Sr2Ni4GeSi in P-3m1, trigonal by WC -> computed band gap 0.00 eV
Ag2Al in Cm, (010) surface, 5.8 Å film by hybrid DFT (HSE06) -> computed band gap 0.00 eV
CoTeMoO6 in P21212, sheet, 1 layer by hybrid DFT (HSE06) (remark: not the ground state) -> computed band gap 3.39 eV
Sr3Ga4 in Immm, orthorhombic by r2SCAN+D3(BJ)-ATM -> computed band gap 0.00 eV